1. Ru monomer on Ta(100): PBEsol (remark: the same calculation in r2SCAN+rVV10 missed its lab check on metal adatoms) adsorption energy relative to the free atom (negative = bound) -8.703 eV
2. TiAl (titanium aluminide) in P4/mmm, unsupported (111) film with a thickness of 0.23 nm, made, indices of the four-atom cell, 1 atomic layer: r2SCAN (remark: magnetic here, unlike the bulk, perhaps spuriously) N(EF) 0.794 states/(eV atom)
3. gaseous ClO2, name: chlorine dioxide: binary-encounter-Bethe (BEB) theory on Hartree-Fock orbitals with an ωB97M-V threshold (remark: not checked against measurements; its ionization threshold is unsure) total electron impact ionisation cross-section at 12 eV 0.0464 Å², total electron impact ionisation cross-section at 15 eV 0.266 Å², total electron impact ionisation cross-section at 20 eV 0.982 Å², total electron impact ionisation cross-section at 30 eV 2.57 Å², total electron impact ionisation cross-section at 50 eV 4.26 Å², total electron impact ionisation cross-section at 70 eV 4.90 Å²
4. amorphous SiO₂ with 4.1 OH/nm², band of the O-H stretch of OH bonded to Si (2 modes per cell) at the reacting site before the step O-H* + SiMe3(NMe2) → O-SiMe2(NMe2)* + CH4, 1.5 nm² cell: PBEsol (remark: not checked against measurements; one small patch, and a learned potential made the glass) out-of-plane IR intensity per cell 67 km/mol
5. anatase TiO₂(101) after O-to-Cl exchange of 2.6 O atoms/nm² (2 Cl per O removed), starting from the clean surface, reaction O(surface) + 2 HCl(g) → 2 Cl(surface) + H2O(g), 1.16 nm² cell: r2SCAN+rVV10 (remark: not checked against measurements) average reaction energy from zero to this coverage -1.06 eV, incremental reaction energy, averaged from 1.7 per nm² up to this coverage -1.13 eV
6. Ir (iridium) in Fm3̄m, kink in a step parallel to the [011] direction on the (100) facet, unreconstructed, from the vicinal (11 -2 1) surface with kinks 8.1 Å apart and terraces 9.9 Å wide, mean over the Ir atoms with 8 neighbours within 3.25 Å: PBEsol outward relaxation perpendicular to the vicinal surface relative to the bulk-terminated position -0.10 angstrom, mean bond-length relaxation (d − d_bulk)/d_bulk -1.5 %, occupied d-band center relative to the Fermi level -2.97 eV
7. gaseous CHF2CF2, name: 1,1,2,2-tetrafluoroethyl radical: CCSD(T)//ωB97X-D3(BJ) IP_ad 8.90 eV, adiabatic electron affinity 1.64 eV
8. gas-phase reaction SbH2(NiPr2) → SbH2(NHiPr) + propene: transition-state theory on ωB97M(2)//PBE0-D3(BJ) (remark: not checked against measurements) log10 of the first-order rate coefficient at the high-pressure limit, in s⁻¹, at 200 °C -16.2, log10 of the first-order rate coefficient at the high-pressure limit, in s⁻¹, at 300 °C -11.1, log10 of the first-order rate coefficient at the high-pressure limit, in s⁻¹, at 400 °C -7.5
9. In₂O₃ in the amorphous phase, O vacancy (charge +1; the missing O was bonded to 4 In; nearest metals In at 2.0 Å, In at 2.3 Å, In at 2.4 Å, In at 2.8 Å and In at 4.0 Å): r2SCAN (remark: not checked against measurements; a learned potential made the glass; it may ionize in a larger cell; this form is never the stable one in HSE06) standard deviation of the complete electron paramagnetic resonance line shape from hyperfine coupling to indium, gallium and hydrogen nuclei 341.5 mT, standard deviation of the full EPR spectrum due to In, Ga and H hyperfine splittings excluding the largest-contributing nucleus 38.6 mT, spin participation ratio (as a fraction of a cell of about 180 atoms) 0.052
10. wurtzite GaN in P63mc, Fe on Ga's site, charge +1, 4 unpaired electrons: HSE06 (remark: its small supercell probably lowers the symmetry; from a small supercell, whose images affect the defect strongly) Fe self-force constant along the softest principal axis 17.1 eV/Å², Fe self-force constant in the principal direction of intermediate stiffness 18.9 eV/Å², maximum principal value of the onsite force-constant tensor Φii of the iron atom 20.4 eV/Å²
11. NH₂/NH-terminated amorphous Si₃N₄ (4.3 NH₂/nm², 4.3 NH/nm²), reaction N-H* + WF6 → N-WF5* + HF at a full inhibitor layer of acetylacetone (enol) (bound by Hacac + NH2* → C5H7O2* + NH3; 3.4 per nm²), less one molecule per cell,, 1.16 nm² cell, gas at 10 Pa: transition-state theory on optB88-vdW//r2SCAN+rVV10 (remark: not checked against measurements; from a constrained structure, not a true saddle; its edge-sharing tetrahedra may be unusually reactive; one patch of a glass that a learned potential made; the slab has a lower form; with estimated vibrations) log10 of the net turnover frequency in s⁻¹ at 250 °C, neglecting competing reactions -9.1, log10 of the net turnover frequency in s⁻¹ at 400 °C, neglecting competing reactions -6.8, log10 of the net turnover frequency in s⁻¹ at 550 °C, neglecting competing reactions -5.4
12. the reaction HF* → F* + H* on Al/Ir-terminated IrAl(110): optB88-vdW//rev-vdW-DF2 (remark: not checked against measurements) reaction energy at infinite separation of the adsorbed species -1.08 eV
13. the aqueous equilibrium [MoO3F2(H2O)]²⁻ + HF ⇌ [MoO2F3(OH)]²⁻ + H2O: LC-ωPBE-D3(BJ)/SMD//B3LYP-D4 with no outer waters (remark: not checked against measurements, and ωB97M-V/SMD's mean absolute error on binding constants is 8.1 log units) decadic logarithm of Keq at 25 °C 8.3
14. elementary step SiCl₂N(CH₃)₂* → SiClN(CH₃)₂* + Cl* on the Si-terminated (011) surface of PtSi (axes b < a < c): rev-vdW-DF2 (remark: not checked against measurements) reaction energy at infinite separation of the adsorbed species -0.39 eV
15. amorphous multicomponent oxide with In, Ga and Zn cations in a mole ratio of 1:3:2, Ga atom (bonded to 4 O; 3.74 Å from the defect) (the higher in coupling of 2 such) at an O vacancy (charge 0; the missing O was bonded to 3 Ga; nearest metals Ga at 1.4 Å, Ga at 1.7 Å, Ga at 2.1 Å, Ga at 3.5 Å and Ga at 3.5 Å): LAK on r2SCAN geometries (remark: such values missed their lab check; a learned potential made the glass) ⁷¹Ga quadrupole coupling constant (C_Q) 15.1 MHz
16. gas-phase reaction [Mg(NMe2)2]2 → 2 Mg(NMe2)2: a collision-limit estimate on ωB97M(2)//PBE0-D3(BJ) (remark: not checked against measurements) log10 of an upper bound on the high-pressure rate constant in s⁻¹ at 200 °C -8.8, log10 of an upper bound on the high-pressure rate constant in s⁻¹ at 300 °C -3.9, log10 of an upper bound on the high-pressure rate constant in s⁻¹ at 400 °C -0.5
17. clean TiN(100) surface, Cl atom (in ClH2Si; bonded to Si, and to Ti of the surface) of reacted SiH2Cl2 (split into ClH2Si (on Ti) and Cl (on Ti)), coverage 0.86 per nm²: r2SCAN ΔSCF on r2SCAN+rVV10 geometries (remark: its lab check passed, but had no case like this; other products may be lower) Cl 2p3/2 XPS peak position on a Fermi-referenced binding-energy scale calibrated with one measured line 199.61 eV
18. single gas-phase pair of neutral Se and Hf atoms, lowest electronic state found, relative to the separate atoms: scalar-relativistic LDA (remark: not checked against measurements; lacks spin-orbit coupling, which matters here) interaction energy at a separation of 1 Å 187.8 eV, interaction energy at a separation of 1.1 Å 118.4 eV, interaction energy at a separation of 1.2 Å 75.28 eV, interaction energy at a separation of 1.3 Å 48.26 eV, interaction energy at a separation of 1.4 Å 29.85 eV, interaction energy at a separation of 1.5 Å 16.91 eV
19. Si(100)-(2×1), with one Cl on each dimer atom, etch step (*Si)2(*SiCl)Si• + F2(g) → (*Si)2(*SiCl)SiF + F(g) (the dangling bond taking F from F2), 1.18 nm² cell: RPBE//r2SCAN+rVV10 (remark: r2SCAN+rVV10 missed its lab check on barriers; its electronic state is in doubt; no saddle was found; other bonds change too; semilocal DFT tends to lower or remove radicals' barriers) overall barrier including desorption (largest rise from any state to a later one) 3.14 eV
20. gas-phase dissociative ionization e⁻ + GaMe3(OH2) → GaMe2(OH2)⁺ + CH3 + 2 e⁻: ωB97M-V//ωB97X-D3(BJ) (remark: not checked against measurements) 0 K thermochemical threshold energy 8.35 eV
21. amorphous multicomponent oxide with In, Ga and Zn cations in a mole ratio of 1:1:4, O atom (bonded to 2 Ga and 1 Zn; to 2 Ga and 2 Zn without the defect; 3.69 Å from the defect) at an O vacancy (charge +2; the missing O was bonded to 1 In, 1 Ga and 2 Zn; nearest metals Ga at 2.0 Å, Zn at 2.1 Å, Zn at 2.6 Å, In at 2.7 Å and Zn at 3.2 Å): r2SCAN (remark: not checked against measurements; a learned potential made the glass; includes a lasting rearrangement of the glass; without the cell's charged background, about 0.2 eV higher per unit of positive charge; with the core hole its sign may differ) initial-state contribution to the O 1s binding energy shift from the average over O atoms in the defect-free film 0.34 eV, defect-induced initial-state shift in the O 1s binding energy of the same atom -0.22 eV
22. electron-impact ion-pair formation from gas-phase NbOF₂ giving NbOF⁺ and F⁻: CCSD(T)//ωB97X-D3(BJ) (remark: not checked against measurements; some of this molecule's thresholds have a large triples correction) 0 K thermochemical threshold energy 11.06 eV
23. SiMe3(NMe2) adsorbed on hydroxylated monoclinic HfO2(001), with 7.6 bridging OH per nm², coverage 0.95 per nm², intact: r2SCAN+rVV10 closest bonding distance of adsorbate H to surface Hf 2.68 angstrom, O-H(surf)···N hydrogen bond length (shortest, H···N) 1.69 angstrom, largest-magnitude change in Si-N bond length on adsorption (signed) 0.030 angstrom, largest-magnitude change in C-N bond length on adsorption (signed) 0.015 angstrom, largest-magnitude change in Si-C bond length on adsorption (signed) -0.010 angstrom
24. Cl-loss channel forming ReO₃⁻ in DEA to gaseous ReO₃Cl: r2SCAN-D4//ωB97X-D3(BJ) (remark: not checked against measurements) 0 K thermochemical threshold energy 1.15 eV